Calculated properties

the gas-phase reaction Ir(MeCp)(cod) → IrH(cod) + cyclo[C(CH2)CHCHCHCH] (cod: 1,5-cyclooctadiene) was studied in optB88-vdW//PBE0-D3(BJ) (remark: not checked against measurements), where its ΔH_rxn at 298 K equals 312.4 kJ/mol.
the gas-phase reaction TeF2 + NH3 → TeF(NH2) + HF was studied in ωB97M(2)//PBE0-D3(BJ) (remark: not checked against measurements), where its heat of reaction at 298 K (ΔH, negative if exothermic) equals -10.4 kJ/mol.